First-principles data

crystal, system, method, remark, overall reaction energy per removed atom [eV]
"fluorinated monoclinic ZrO2(-111), with 18.0 F per nm²", "reaction Zr* + 4 F* + 3 Hacac(g) → Zr vacancy + ZrF(acac)3(g) + 3 HF(g) at a top Zr atom (originally bonded to already come out onto the surface, 6.4 Å from its site, and has 6 F), in a rebuilt form of the surface, 1.33 nm² cell", ωB97M-V//r2SCAN+rVV10, "r2SCAN+rVV10 missed its lab check on which materials etch; the surface has many rebuilt forms, and lower ones may exist; the surface is metastable, as it has a lower form", 2.12